Computed values

crystal & symmetry & method & ratio of absorption cross-section to particle volume for a small sphere suspended in water at wavelengths of 400 to 700 nm [μm²/μm³] & ratio of absorption cross-section to particle volume for a small sphere suspended in water at wavelengths of 700 to 1350 nm [μm²/μm³] \\
\hline
CaPd5In2 & I4/mmm & r²SCAN & 24 & 6.1 \\
W$_{2}$Mo & P-3m1 & r²SCAN & 9.8 & 5.2 \\
Mg$_{5}$NiCu$_{4}$ & P4/mmm & r²SCAN & 15 & 3.1 \\
ScGaAl & P-6m2 & r²SCAN & 12 & 4.6 \\
Sc$_{3}$Rh$_{3}$Ge$_{2}$As & P-62m & r²SCAN & 13 & 5.7 \\
La$_{2}$RhPdP$_{2}$ & P-6m2 & r²SCAN & 16 & 7.5 \\
Ca$_{2}$PtGe & Amm2 & r²SCAN & 21 & 6.5 \\
Pd$_{8}$Sb$_{2}$S & C2/m & r²SCAN & 19 & 5.9 \\
Ti$_{6}$GeC$_{3}$ & P2$_{1}$/m & r²SCAN & 14 & 5.6 \\
Y$_{5}$Ru$_{4}$Ag & P4/mmm & r²SCAN & 21 & 7.3 \\
La$_{4}$Rh$_{2}$Au$_{5}$ & P2/m & r²SCAN & 17 & 6.4 \\
TiVAl$_{6}$ & P4/mmm & r²SCAN & 8.1 & 3.3 \\